DFT results

BN (F-43m), Be on B's site next to Be on B's site, charge -1, spin 1/2, about C2v symmetry
functional: PBEsol on HSE06 geometries
net spin on all the B atoms: 0.03 electrons
net spin on all the Be atoms: 0.05 electrons
net spin on all the N atoms: 0.92 electrons

4H-silicon carbide, Ga_Si–B_Si center, 4H structure, defect charge -1, electron spin 1/2, pair of hexagonal Si lattice sites, roughly C1 symmetry
functional: HSE06 hybrid DFT
net spin on all the B atoms: 0.00 electrons
net spin on all the C atoms: 0.89 electrons
net spin on all the Ga atoms: 0.07 electrons
net spin on all the Si atoms: 0.04 electrons